Calculated properties

formula	case	method	remark	result
bare monoclinic HfO2(001)	ordered monolayer of the sulfonic acid C12H26O3S (R-SO3H → RSO3* + H*, R = dodecyl, H* on a surface anion), 3.79 molecules per nm², 1 per cell	r2SCAN+rVV10 on rev-vdW-DF2 geometries	not checked against measurements	per-molecule reaction energy ΔEr (from the uncoated surface and gaseous reactant, ΔEr < 0 favorable) -4.15 eV
bare Cu(100)	ordered monolayer of the phosphonic acid C18H39O3P (R-PO(OH)2 → RPO3* + H2, R = octadecyl), 3.94 molecules per nm², 1 per cell	BEEF-vdW on rev-vdW-DF2 geometries	not checked against measurements	per-molecule reaction energy ΔEr (from the uncoated surface and gaseous reactant, ΔEr < 0 favorable) -2.08 eV; bare-substrate work function 4.73 eV
clean Ru(0001)	ordered monolayer of the thiol C12H26S (R-SH → RS* + ½ H2, R = dodecyl), 3.97 molecules per nm², 1 per cell	optB88-vdW on rev-vdW-DF2 geometries	not checked against measurements	per-molecule reaction energy ΔEr (from the uncoated surface and gaseous reactant, ΔEr < 0 favorable) -3.45 eV
clean W(110)	ordered monolayer of the carboxylic acid C19H38O2 (R-COOH → RCOO* + ½ H2, R = octadecyl), 4.72 molecules per nm², 1 per cell	optB88-vdW on rev-vdW-DF2 geometries	not checked against measurements	per-molecule reaction energy ΔEr (from the uncoated surface and gaseous reactant, ΔEr < 0 favorable) -4.37 eV
clean Co(0001)	ordered monolayer of the carboxylic acid C5H10O2 (R-COOH → RCOO* + ½ H2, R = butyl), 5.44 molecules per nm², 2 per cell	rev-vdW-DF2	not checked against measurements	per-molecule reaction energy ΔEr (from the uncoated surface and gaseous reactant, ΔEr < 0 favorable) -1.25 eV; areal reaction energy ΔE/A (uncoated surface and gas as reference, ΔE < 0 favorable) -6.8 eV/nm²; bare-substrate work function 5.23 eV
clean Mo(110)	ordered monolayer of the thiol C10H5F17S (R-SH → RS* + ½ H2, R = 1H,1H,2H,2H-perfluorodecyl), 3.58 molecules per nm², 1 per cell	rev-vdW-DF2	not checked against measurements	per-molecule reaction energy ΔEr (from the uncoated surface and gaseous reactant, ΔEr < 0 favorable) -3.07 eV; areal reaction energy ΔE/A (uncoated surface and gas as reference, ΔE < 0 favorable) -11.0 eV/nm²; bare-substrate work function 4.86 eV
adsorbate-free α-Al2O3(0001)	ordered monolayer of the thiol C11H22S (R-SH → RS* + H*, R = undec-10-enyl, H* on a surface anion), 3.41 molecules per nm², 2 per cell	r2SCAN+rVV10 on rev-vdW-DF2 geometries	not checked against measurements	per-molecule reaction energy ΔEr (from the uncoated surface and gaseous reactant, ΔEr < 0 favorable) -2.31 eV
pristine Cu2O(111)	ordered monolayer of the phosphonic acid C11H26NO3P (R-PO(OH)2 → RPO3H* + H*, R = 11-aminoundecyl, H* on a surface anion), 4.84 molecules per nm², 3 per cell	BEEF-vdW on rev-vdW-DF2 geometries	not checked against measurements; a non-stoichiometric surface may be more stable; not every molecule is bonded to the surface; protons moved, so the layer isn't quite the equation's product; includes a rearrangement of the surface	per-molecule reaction energy ΔEr (from the uncoated surface and gaseous reactant, ΔEr < 0 favorable) -2.18 eV
bare anatase TiO2(101)	ordered monolayer of the carboxylic acid C9H18O2 (R-COOH → RCOO* + H*, R = octyl, H* on a surface anion), 2.58 molecules per nm², 1 per cell	optB88-vdW on rev-vdW-DF2 geometries	not checked against measurements	per-molecule reaction energy ΔEr (from the uncoated surface and gaseous reactant, ΔEr < 0 favorable) -2.23 eV